TiO (P-62m, No. 189), Pb_{Ti} (6-fold site), x_Pb = 11.1%
functional: GGA-PBEsol
D(E) averaged from about 0.4 eV below to about 0.4 eV above E_F: 0.252 states/eV per atom

AgCuGa₂Se₄ (I-4, No. 82), V_{Ag}⁰, periodic cell with 32 atoms
functional: GGA-PBEsol
average nearest-neighbor outward relaxation at the defect site: -0.222 Å
largest displacement of a host atom: 0.230 Å

Ga3AlPAs3 (Pm), neutral Ga-on-P antisite, 32-atom cell
functional: SCAN
remark: doubtful: the moment doesn't fit the electron count, so bands are partly filled on this k-mesh
total spin moment per cell: 0.738 Bohr magnetons
largest local magnetic moment (spin contribution): 0.099 Bohr magnetons

tetragonal rutile VO₂(100), 9.1 Å thick
functional: GGA-PBE
vacuum work function: 5.65 eV
measured: VO2 (P21/c): work function 4.81 eV

Cu4OS (P-43m)
functional: MACE-MPA-0 (machine-learned potential)
atomic volume: 16.5 A^3/atom

body-centered tetragonal In(001), 20.2 Å thick
functional: r2SCAN+D3(BJ)
remark: doubtful: it includes the strain energy of another functional's geometry
specific surface energy: 0.55 J m-2
measured: In (I4/mmm): mean surface energy 0.6 J/m²

phenacite-type Ge₃N₄(0001), 7.8 Å thick
functional: SevenNet-0 (machine-learned potential)
specific surface energy: 1.82 J m-2

AgGaO₂(11-20) (P3m1, No. 156), 9.3 Å thick
functional: GGA-PBE
remark: doubtful: the cells may differ in a second way, such as a distortion that only some of them made, so their differences needn't come from the stated change
VBM depth below vacuum: 6.10 eV